HSE run on α-GaN, interstitial cobalt atom, charge +2, spin 3/2, about C3v symmetry, nucleus: Ga with 4 N at 1.93 to 2.00 Å, 4.03 Å from the atom with the most spin, mean of 3 alike (remark: the isotropic part lacks core polarization) finished: ⁶⁹Ga principal hyperfine coupling constant (smallest in magnitude) = 20.8 MHz, ⁶⁹Ga A-tensor eigenvalue of intermediate magnitude = 20.8 MHz, ⁶⁹Ga principal hyperfine coupling constant (largest in magnitude) = 28.1 MHz
HSE run on InGaZnO4 in P2/m, F on O's site next to interstitial F, Ga and Zn ordered in rows, charge +2, spin 1, on the O site with 2 Ga and 2 Zn at a mean 1.99 Å, about C1 symmetry, nucleus: Ga with 5 O at 1.87 to 2.07 Å, 1.94 Å from the atom with the most spin (remark: the defect's images may have set the spin's place; the isotropic part lacks core polarization) finished: ⁶⁹Ga principal hyperfine coupling constant (smallest in magnitude) = -35.1 MHz, ⁶⁹Ga A-tensor eigenvalue of intermediate magnitude = -36.0 MHz, ⁶⁹Ga principal hyperfine coupling constant (largest in magnitude) = -36.6 MHz
HSE run on β-Ga₂O₃, substitutional carbon impurity at the oxygen site, charge +3, spin 1/2, on the O site with 3 Ga at a mean 1.91 Å, about C1 symmetry, nucleus: Ga with 4 O at 1.79 to 1.94 Å, 2.67 Å from the atom with the most spin (remark: this charge is never the stable one; the isotropic part lacks core polarization) finished: ⁶⁹Ga principal hyperfine coupling constant (smallest in magnitude) = 71.4 MHz, ⁶⁹Ga A-tensor eigenvalue of intermediate magnitude = 71.8 MHz, ⁶⁹Ga principal hyperfine coupling constant (largest in magnitude) = 85.8 MHz
HSE run on ZB AsGa, substitutional oxygen impurity at the arsenic site complexed with a gallium vacancy, charge -1, spin 1/2, about Cs symmetry, nucleus: Ga with 4 As at 2.46 to 2.50 Å, 2.47 Å from the atom with the most spin, mean of 2 alike (remark: the isotropic part lacks core polarization) finished: ⁶⁹Ga principal hyperfine coupling constant (smallest in magnitude) = 21.6 MHz, ⁶⁹Ga A-tensor eigenvalue of intermediate magnitude = 24.5 MHz, ⁶⁹Ga principal hyperfine coupling constant (largest in magnitude) = 57.7 MHz